{"compound": "MnZnTeO6", "space_group": "P-31c", "method": "HSE06 hybrid DFT", "theoretical lowest direct bandgap [eV]": 3.88}
{"compound": "ZrNa2S3", "space_group": "C2/m", "method": "r2SCAN meta-GGA", "r2SCAN electronic dielectric constant": 5.58}
{"compound": "MnCuAs (copper manganese arsenide)", "space_group": "Pnma", "method": "r2SCAN meta-GGA", "volume [A^3/atom]": 15}
{"compound": "MoZn7", "space_group": "Fm-3m", "method": "DFT (PBEsol)", "modulus of rigidity [GPa]": 51, "modulus of elasticity in tension [GPa]": 133}
{"compound": "monoclinic MoY2O6", "method": "r2SCAN, of the electrons alone, at long wavelengths", "RI": 2.090, "optical anisotropy Δn": 0.078}
{"compound": "Bi2NiMnO6 (bismuth nickel manganese oxide)", "space_group": "P2_1/c", "method": "r2SCAN meta-GGA", "largest local moment [Bohr magnetons]": 2.61, "spontaneous magnetization [T]": 0.51, "energy change from FM to the most stable non-FM ordering [meV per magnetic atom]": 4, "expt.": "Bi2NiMnO6 (monoclinic double perovskite, C2): saturation moment per atom 0.41 μB (ceramic, 5 K, magnetic hysteresis loop)"}
{"compound": "Ti2MoC2", "space_group": "C2/m", "method": "r2SCAN meta-GGA", "formation energy from the elements [eV per atom]": -0.7}
{"compound": "Eu2SiS4", "space_group": "P21/m", "method": "HSE06 hybrid DFT", "theoretical band gap Eg [eV]": 2.0}
{"compound": "CdMg2TeSe2", "space_group": "Cmc2_1", "method": "r2SCAN meta-GGA", "volume [A^3/atom]": 29}
{"compound": "D019 MoRh3", "space_group": "P63/mmc", "method": "r2SCAN meta-GGA", "D_calc [g/cm³]": 12.00, "energy above the convex hull of competing phases [meV per atom]": -45, "E_coh per atom [eV per atom]": 5.75, "electronic density of states at the Fermi level N(EF) [per eV per atom]": 0.84}
{"compound": "Sc3CoIn2", "space_group": "P4/mmm", "method": "r2SCAN meta-GGA", "volume [A^3/atom]": 20}
{"compound": "SrY2Se4", "space_group": "Pnma", "method": "the study of doping limits (r2SCAN+rVV10, against HSE06's band edges)", "E_CBM − E_pin for n-type doping [eV]": -0.52, "p-type dopability limit above the valence band edge [eV]": -0.10}
{"compound": "LaZrSbO6", "space_group": "P312", "method": "HSE06 hybrid DFT", "total magnetic moment per atom [μB/atom]": 0.0}
{"compound": "chalcopyrite zinc germanium phosphide", "method": "r2SCAN meta-GGA", "total magnetic moment per atom [μB/atom]": 0.0}
{"compound": "GaZn3AgS5", "space_group": "C222_1", "method": "HSE06 hybrid DFT", "theoretical band gap Eg [eV]": 2.5}
{"compound": "Si4AsTe5", "space_group": "Immm", "method": "r2SCAN+rVV10", "total magnetic moment per atom [μB/atom]": 0.0}